{"compound": "orthorhombic ordered Sn0.125Si0.375Ge0.5", "space_group": "Pmm2", "system": "biaxial ε_∥ = +1%, (001) plane", "method": "DFT-PBE", "strain energy per atom [meV atom⁻¹]": 1.724, "mean biaxial stress (tension positive) [GPa]": 1.189}
{"compound": "orthorhombic ordered Sn0.25Ge0.75O2", "space_group": "Immm", "method": "MS2", "hole effective mass (harmonic mean over directions) [m0]": 1.351}
{"compound": "cubic Pb3NBi", "space_group": "Pm-3m", "method": "WC", "remark": "doubtful", "DOS within ~0.2 eV of E_F [states/eV per atom]": 0.480}
{"compound": "monoclinic MgGeSn2N4", "space_group": "C2", "system": "[001], [010] shear strain component = +4.5%", "method": "r2SCAN+rVV10", "strain energy per atom [meV atom⁻¹]": 3.692, "shearing stress [GPa]": 1.816}
{"compound": "orthorhombic Cd2Sn2S3Te", "space_group": "Pmmm", "system": "under an applied pressure of 1 GPa", "method": "WC", "volume [A^3/atom]": 23}
{"compound": "monoclinic YScAlN3", "space_group": "P21", "method": "DFT-PBE", "mass per unit volume [g/cc]": 4.037, "⟨d_NN⟩ [angstrom]": 1.999, "a [angstrom]": 6.136, "length of lattice vector b [angstrom]": 5.051, "lattice parameter c [angstrom]": 6.165, "lattice parameter β (conventional cell) [°]": 119.1}
{"compound": "TiPt2S2Se4", "system": "sheet", "method": "DFT-r2SCAN", "remark": "doubtful", "ionisation energy [eV]": 5.8}
{"compound": "orthorhombic Li5PS4Cl2", "space_group": "Amm2", "system": "biaxial ε_∥ = +0.5%, (001) plane", "method": "HSE06@PBE", "calculated minimum direct energy gap [eV]": 4.018}